Calculated properties

At the HSE06+D3 level, a free-standing 2D crystal of monoclinic Sb5 Sc1 Se3 Te6 in Cm (1 layer) shows a theoretical lowest direct bandgap of 1.454 eV.

According to DFT (LDA), tetragonal In5 N2 P2 Sb1 in I4̄m2 has a DOS within ~0.4 eV of EF of 0.212 states/eV per atom.

At the DFT-PBEsol level, the tetragonal Au1 Ga2 Ir1 La1 (100) surface in P4/nmm (6.4 Å film) shows a surface energy per unit area of 1.22 J m⁻².

According to PET-OMat-S (machine-learned potential), Ga_Pt in hexagonal Ba1 Cu1 Pt1 in P6̄m2 (1 in 8) has an energy of substitution of 0.71 eV.

At the r2SCAN+D3(BJ) level, a neutral S vacancy (site 3 of 5) in W2MoS5Te in P3m1 (36-atom cell) shows an average outward breathing displacement of the defect's nearest neighbours of -0.041 Å and a maximum host-atom displacement Δr_max of 0.043 Å.

At the PET-MAD-S 1.6 (machine-learned potential) level, Sn_Sb (site 2 of 2) in trigonal ordered GaP₀.₅Sb₀.₅ in P3m1 (1 in 8) shows an energy of substitution of 0.86 eV.

According to MS1, monoclinic Ba1 Ga1 Li1 P2 in C2/m (remark: doubtful: it includes the strain energy of another functional's geometry) has a formation enthalpy of -0.86 eV atom⁻¹.

According to DFT-r2SCAN, the orthorhombic Au3 In4 Sb2 (100) surface in Immm (9.3 Å film) has a surface energy per unit area of 0.48 J m⁻².

At the DFT-HSE06 level, the cubic C1 Hf2 Ru6 (111) surface in Fm3̄m (4.6 Å film) shows a work function Φ of 4.52 eV.

At the DFT-HSE06 level, triclinic ordered SbTeSe₀.₂₅S₀.₇₅ in P1 (remark: doubtful: this method may have relaxed the cell to another structure than the given one) shows an average volume per atom of 32.0 Å^3/atom.

According to rigid-ion Morse (force field), Sr4SiGeO8 in F222 has an average volume per atom of 16.2 Å^3/atom.

At the DFT-r2SCAN level, the monoclinic Fe2 Hf3 Si4 (010) surface in C2/m (7.8 Å film) shows a nearest-neighbor distance averaged over all atoms of 2.425 Å, a slab thickness d between the centres of the outermost atoms of 6.215 Å and a closest atom–atom distance of 2.259 Å.

At the DFT-HSE06 level, the tetragonal Al5 Co4 Pt1 (110) surface in P4/mmm (5.9 Å film) (remark: doubtful: the run may have ended in a false, metastable or unconverged electronic or spin state) shows a total magnetic moment per atom of 0.58 Bohr magnetons per atom.

According to DFT-HSE06, the (010) surface of HfZr2TiN4 in C2/m (6.3 Å film) has a theoretical E_gap of 0.00 eV.

According to PET-OMat-S (machine-learned potential), tetragonal Ge6 Ir4 La1 in I4̄2m has a C44 of 63.46 GPa, a Poisson's ratio νH in the Hill approximation of 0.355, a longitudinal sound velocity vl (polycrystalline) of 4.313 km/s, a polycrystalline transverse sound velocity of 2.046 km/s and a Debye temperature from elastic constants of 258.5 K.

At the DFT-PBEsol level, monoclinic Cd4 Hg1 S3 Te3 Zn1 in Cm shows an average volume per atom of 28.2 Å^3/atom.